{"compound": "amorphous In-Ga-Zn oxide (In:Ga:Zn = 5:1:6)", "system": "O atom (neighbours Zn at 1.99 Å (which has 4 O), In at 2.22 Å (6 O), In at 2.22 Å (3 O), In at 2.27 Å (5 O); 3.18 Å from the defect) at an O vacancy (charge +1; the missing O was bonded to 1 In and 3 Zn; nearest metals In at 2.0 Å, Zn at 2.4 Å, Zn at 2.5 Å, Zn at 2.7 Å and Zn at 3.7 Å)", "method": "HSE06 on r2SCAN geometries", "remark": "a learned potential made the glass; this form is never the stable one in HSE06", "net s spin on the atom (in its PAW sphere) [electrons]": 0.005, "net p spin on the atom (in its PAW sphere) [electrons]": 0.052}
{"compound": "InGaZnO₄ in the amorphous state", "system": "H atom (neighbours Ga at 1.63 Å (which has 3 O), Zn at 1.77 Å (3 O); nearest O at 2.70 and 2.71 Å) at an O vacancy holding one H (charge 0; as H on metal; the missing O was bonded to 2 Ga and 1 Zn; nearest metals Zn at 1.8 Å, Ga at 1.9 Å, Ga at 1.9 Å, Zn at 3.2 Å and In at 3.3 Å)", "method": "LAK on r2SCAN geometries", "remark": "a learned potential made the glass; it may ionize in a larger cell; this form is never the stable one in HSE06", "net s spin on the atom (in its PAW sphere) [electrons]": 0.025}
{"compound": "amorphous 1:3:2 indium-gallium-zinc oxide", "system": "In atom (neighbours O at 2.11, 2.12, 2.18, 2.19, 2.29 and 2.44 Å; nearest metal Ga at 2.97 Å; 2.44 Å from the defect) at an O vacancy (charge +1; the missing O was bonded to 1 In and 3 Ga; nearest metals Ga at 1.6 Å, Ga at 1.8 Å, Ga at 2.3 Å, In at 2.4 Å and Ga at 3.2 Å)", "method": "HSE06 on r2SCAN geometries", "remark": "a learned potential made the glass; this form is never the stable one in HSE06", "net s spin on the atom (in its PAW sphere) [electrons]": -0.002, "net p spin on the atom (in its PAW sphere) [electrons]": -0.001, "net d spin on the atom (in its PAW sphere) [electrons]": 0.000}
{"compound": "amorphous 1:1:4 indium-gallium-zinc oxide", "system": "O atom (neighbours Ga at 1.83 Å (which has 4 O), Ga at 1.85 Å (3 O), Zn at 1.97 Å (4 O); 2.92 Å from the defect) at an O vacancy (charge +1; the missing O was bonded to 1 In, 1 Ga and 2 Zn; nearest metals Ga at 1.8 Å, Zn at 2.0 Å, In at 2.5 Å, Zn at 2.6 Å and Ga at 3.2 Å)", "method": "DFT (r2SCAN)", "remark": "a learned potential made the glass; this form is never the stable one in HSE06", "net s spin on the atom (in its PAW sphere) [electrons]": 0.003, "net p spin on the atom (in its PAW sphere) [electrons]": 0.057}
{"compound": "amorphous 2:3:1 indium-gallium-zinc oxide", "system": "O atom (neighbours Ga at 1.82 Å (which has 3 O), In at 2.10 Å (6 O), In at 2.28 Å (5 O); 3.13 Å from the defect) at an O vacancy (charge +1; the missing O was bonded to 2 In and 1 Ga; nearest metals Ga at 1.6 Å, In at 2.5 Å, In at 2.6 Å, Zn at 2.9 Å and Ga at 2.9 Å)", "method": "LAK on r2SCAN geometries", "remark": "a learned potential made the glass; this form is never the stable one in HSE06", "net s spin on the atom (in its PAW sphere) [electrons]": 0.007, "net p spin on the atom (in its PAW sphere) [electrons]": 0.070}
{"compound": "Ga₂O₃ in the amorphous state", "system": "O atom (neighbours Ga at 1.83 Å (which has 3 O), Ga at 1.88 Å (5 O), Ga at 1.98 Å (5 O); 2.91 Å from the defect) at an O vacancy (charge +1; the missing O was bonded to 3 Ga; nearest metals Ga at 1.9 Å, Ga at 2.3 Å, Ga at 2.5 Å, Ga at 2.7 Å and Ga at 2.9 Å)", "method": "DFT (r2SCAN)", "remark": "a learned potential made the glass; the structure isn't a minimum in HSE06; this form is never the stable one in HSE06", "net s spin on the atom (in its PAW sphere) [electrons]": 0.004, "net p spin on the atom (in its PAW sphere) [electrons]": 0.062}
{"compound": "a-InGaO (In:Ga = 1:5)", "system": "Ga atom (neighbours O at 1.82, 1.84, 1.85 and 1.85 Å; nearest metal Ga at 3.01 Å; 4.63 Å from the defect) at an O vacancy (charge +1; the missing O was bonded to 1 In and 2 Ga; nearest metals Ga at 1.9 Å, In at 2.2 Å, Ga at 2.4 Å, Ga at 3.4 Å and Ga at 3.7 Å)", "method": "DFT (r2SCAN)", "remark": "a learned potential made the glass; this form is never the stable one in HSE06", "net s spin on the atom (in its PAW sphere) [electrons]": 0.003, "net p spin on the atom (in its PAW sphere) [electrons]": 0.002, "net d spin on the atom (in its PAW sphere) [electrons]": 0.001}
{"compound": "amorphous 4:1:1 indium-gallium-zinc oxide", "system": "O atom (neighbours Ga at 1.84 Å (which has 4 O), Ga at 1.97 Å (4 O), In at 2.15 Å (5 O), Zn at 2.43 Å (4 O); 2.61 Å from the defect) at interstitial H (charge 0; as H on metal; nearest metals Zn at 1.8 Å, Zn at 2.3 Å, Zn at 2.3 Å, Ga at 2.3 Å and Ga at 2.5 Å)", "method": "DFT (r2SCAN)", "remark": "a learned potential made the glass; the structure isn't a minimum in HSE06; this form is never the stable one in HSE06", "net s spin on the atom (in its PAW sphere) [electrons]": 0.003, "net p spin on the atom (in its PAW sphere) [electrons]": 0.050}
{"compound": "amorphous 1:3:6 indium-gallium-zinc oxide", "system": "O atom (neighbours Ga at 1.87 Å (which has 4 O), Ga at 1.97 Å (5 O), Ga at 2.01 Å (5 O); 3.34 Å from the defect) at an O vacancy (charge +1; the missing O was bonded to 1 In, 1 Ga and 2 Zn; nearest metals Zn at 1.8 Å, Zn at 1.9 Å, Ga at 2.3 Å, In at 2.5 Å and Zn at 2.8 Å)", "method": "LAK on r2SCAN geometries", "remark": "a learned potential made the glass; this form is never the stable one in HSE06", "net s spin on the atom (in its PAW sphere) [electrons]": 0.005, "net p spin on the atom (in its PAW sphere) [electrons]": 0.039}
{"compound": "a-InZnO (In:Zn = 1:2)", "system": "O atom (neighbours Zn at 2.04 Å (which has 5 O), In at 2.10 Å (5 O), In at 2.15 Å (6 O); 3.18 Å from the defect) at an O vacancy (charge +1; the missing O was bonded to 2 In and 1 Zn; nearest metals Zn at 1.7 Å, In at 2.1 Å, In at 2.1 Å, Zn at 2.9 Å and Zn at 3.2 Å)", "method": "LAK on r2SCAN geometries", "remark": "a learned potential made the glass; this form is never the stable one in HSE06", "net s spin on the atom (in its PAW sphere) [electrons]": 0.004, "net p spin on the atom (in its PAW sphere) [electrons]": 0.070}
{"compound": "a-GaZnO (Ga:Zn = 1:2)", "system": "Ga atom (neighbours O at 1.84, 1.84, 1.86 and 1.88 Å; nearest metal Zn at 2.75 Å; 4.42 Å from the defect) at an O vacancy (charge +1; the missing O was bonded to 4 Zn; nearest metals Zn at 1.7 Å, Zn at 2.1 Å, Zn at 2.1 Å, Zn at 2.6 Å and Zn at 3.2 Å)", "method": "DFT (r2SCAN)", "remark": "a learned potential made the glass; this form is never the stable one in HSE06", "net s spin on the atom (in its PAW sphere) [electrons]": 0.006, "net p spin on the atom (in its PAW sphere) [electrons]": 0.006, "net d spin on the atom (in its PAW sphere) [electrons]": 0.001}
{"compound": "amorphous Ga-Zn oxide (Ga:Zn = 1:5)", "system": "Zn atom (neighbours O at 1.93, 1.95, 1.96 and 2.00 Å; nearest metal Ga at 2.96 Å; 2.84 Å from the defect) at an O vacancy (charge +1; the missing O was bonded to 1 Ga and 2 Zn; nearest metals Ga at 1.8 Å, Zn at 1.9 Å, Zn at 2.6 Å, Zn at 2.8 Å and Zn at 2.9 Å)", "method": "LAK on r2SCAN geometries", "remark": "a learned potential made the glass; this form is never the stable one in HSE06", "net s spin on the atom (in its PAW sphere) [electrons]": -0.002, "net p spin on the atom (in its PAW sphere) [electrons]": -0.003, "net d spin on the atom (in its PAW sphere) [electrons]": 0.002}
{"compound": "a-InZnO (In:Zn = 2:1)", "system": "O atom (neighbours Zn at 1.86 Å (which has 4 O), In at 2.04 Å (5 O), In at 2.13 Å (6 O); 2.33 Å from the defect) at an O vacancy holding two H (charge +1; as two H on metals; the missing O was bonded to 3 In and 1 Zn; nearest metals In at 2.2 Å, In at 2.2 Å, In at 2.5 Å, Zn at 2.6 Å and In at 3.3 Å)", "method": "HSE06 on r2SCAN geometries", "remark": "a learned potential made the glass; the structure isn't a minimum in HSE06; this form is never the stable one in HSE06", "net s spin on the atom (in its PAW sphere) [electrons]": 0.005, "net p spin on the atom (in its PAW sphere) [electrons]": 0.113}
{"compound": "a-GaZnO (Ga:Zn = 5:1)", "system": "O atom (neighbours Ga at 1.84 Å (which has 4 O), Ga at 1.86 Å (4 O), Zn at 2.00 Å (4 O); H at 2.29 Å; 2.3 Å from the defect) at interstitial H (charge 0; as H on metal; nearest metals Zn at 1.9 Å, Ga at 2.2 Å, Ga at 2.8 Å, Ga at 2.9 Å and Ga at 3.0 Å)", "method": "DFT (r2SCAN)", "remark": "a learned potential made the glass; this form is never the stable one in HSE06", "net s spin on the atom (in its PAW sphere) [electrons]": 0.007, "net p spin on the atom (in its PAW sphere) [electrons]": 0.075}
{"compound": "amorphous In-Ga-Zn oxide (In:Ga:Zn = 3:2:1)", "system": "O atom (neighbours Zn at 1.98 Å (which has 4 O), In at 2.11 Å (6 O), In at 2.11 Å (6 O), In at 2.54 Å (7 O); 2.55 Å from the defect) at interstitial H (charge 0; as H on metal; nearest metals Zn at 1.7 Å, Zn at 2.3 Å, Ga at 2.9 Å, Ga at 3.2 Å and Ga at 3.3 Å)", "method": "LAK on r2SCAN geometries", "remark": "a learned potential made the glass; the structure isn't a minimum in HSE06; this form is never the stable one in HSE06", "net s spin on the atom (in its PAW sphere) [electrons]": 0.007, "net p spin on the atom (in its PAW sphere) [electrons]": 0.100}
{"compound": "a-GaZnO (Ga:Zn = 1:1)", "system": "Ga atom (neighbours O at 1.83, 1.88, 1.94 and 2.08 Å; nearest metal Ga at 2.72 Å; 1.84 Å from the defect) at an O vacancy (charge +1; the missing O was bonded to 2 Ga and 1 Zn; nearest metals Ga at 1.6 Å, Ga at 1.8 Å, Zn at 2.5 Å, Ga at 3.0 Å and Zn at 3.3 Å)", "method": "DFT (r2SCAN)", "remark": "a learned potential made the glass; this form is never the stable one in HSE06", "net s spin on the atom (in its PAW sphere) [electrons]": 0.021, "net p spin on the atom (in its PAW sphere) [electrons]": 0.043, "net d spin on the atom (in its PAW sphere) [electrons]": 0.018}
{"compound": "amorphous In-Ga-Zn oxide (In:Ga:Zn = 1:4:1)", "system": "Zn atom (neighbours O at 1.91, 1.96 and 1.96 Å; nearest metal Ga at 2.61 Å; 4.74 Å from the defect) at an O vacancy holding one H (charge 0; as H on metal; the missing O was bonded to 1 In, 1 Ga and 2 Zn; nearest metals Zn at 1.7 Å, Zn at 1.9 Å, Ga at 2.2 Å, In at 2.4 Å and Ga at 3.5 Å)", "method": "HSE06 on r2SCAN geometries", "remark": "a learned potential made the glass; this form is never the stable one in HSE06", "net s spin on the atom (in its PAW sphere) [electrons]": 0.043, "net p spin on the atom (in its PAW sphere) [electrons]": 0.055, "net d spin on the atom (in its PAW sphere) [electrons]": 0.017}
{"compound": "amorphous 3:1:1 indium-gallium-zinc oxide", "system": "In atom (neighbours O at 2.06, 2.10, 2.11, 2.12 and 2.24 Å; nearest metal In at 3.19 Å; 2.28 Å from the defect) at an O vacancy (charge +1; the missing O was bonded to 4 In; nearest metals In at 2.2 Å, In at 2.2 Å, In at 2.3 Å, In at 2.3 Å and Ga at 3.8 Å)", "method": "LAK on r2SCAN geometries", "remark": "a learned potential made the glass; it may ionize in a larger cell; this form is never the stable one in HSE06", "net s spin on the atom (in its PAW sphere) [electrons]": 0.002, "net p spin on the atom (in its PAW sphere) [electrons]": 0.000, "net d spin on the atom (in its PAW sphere) [electrons]": 0.002}
{"compound": "amorphous 2:1:3 indium-gallium-zinc oxide", "system": "O atom (neighbours Zn at 1.92 Å (which has 4 O), Ga at 2.02 Å (5 O), In at 2.26 Å (5 O), In at 2.37 Å (5 O); 2.54 Å from the defect) at an O vacancy (charge +1; the missing O was bonded to 2 In and 2 Zn; nearest metals In at 1.8 Å, Zn at 1.8 Å, Zn at 2.4 Å, In at 2.4 Å and Zn at 3.7 Å)", "method": "HSE06 on r2SCAN geometries", "remark": "a learned potential made the glass; it may ionize in a larger cell; this form is never the stable one in HSE06", "net s spin on the atom (in its PAW sphere) [electrons]": 0.005, "net p spin on the atom (in its PAW sphere) [electrons]": 0.062}
{"compound": "a-InZnO (In:Zn = 1:5)", "system": "O atom (neighbours Zn at 1.96 Å (which has 4 O), Zn at 1.98 Å (4 O), Zn at 1.99 Å (4 O), In at 2.21 Å (4 O); 3.1 Å from the defect) at an O vacancy (charge +1; the missing O was bonded to 1 In and 3 Zn; nearest metals Zn at 2.0 Å, In at 2.0 Å, Zn at 2.3 Å, Zn at 2.4 Å and Zn at 3.6 Å)", "method": "HSE06 on r2SCAN geometries", "remark": "a learned potential made the glass; this form is never the stable one in HSE06", "net s spin on the atom (in its PAW sphere) [electrons]": 0.004, "net p spin on the atom (in its PAW sphere) [electrons]": 0.046}
{"compound": "a-InGaO (In:Ga = 2:1)", "system": "O atom (neighbours Ga at 1.89 Å (which has 4 O), In at 2.16 Å (5 O), In at 2.31 Å (6 O), In at 2.35 Å (6 O); 2.71 Å from the defect) at an O vacancy (charge +1; the missing O was bonded to 1 In and 2 Ga; nearest metals Ga at 2.0 Å, In at 2.1 Å, Ga at 2.6 Å, Ga at 2.9 Å and In at 3.6 Å)", "method": "LAK on r2SCAN geometries", "remark": "a learned potential made the glass; the structure isn't a minimum in HSE06; it may ionize in a larger cell; this form is never the stable one in HSE06", "net s spin on the atom (in its PAW sphere) [electrons]": 0.005, "net p spin on the atom (in its PAW sphere) [electrons]": 0.032}
{"compound": "amorphous 1:1:2 indium-gallium-zinc oxide", "system": "O atom (neighbours Ga at 1.82 Å (which has 3 O), Zn at 1.92 Å (4 O), In at 2.14 Å (6 O); 2.72 Å from the defect) at an O vacancy (charge +1; the missing O was bonded to 1 Ga and 3 Zn; nearest metals Ga at 1.6 Å, Zn at 2.0 Å, Zn at 2.1 Å, Zn at 2.3 Å and Zn at 3.3 Å)", "method": "LAK on r2SCAN geometries", "remark": "a learned potential made the glass; this form is never the stable one in HSE06", "net s spin on the atom (in its PAW sphere) [electrons]": 0.005, "net p spin on the atom (in its PAW sphere) [electrons]": 0.061}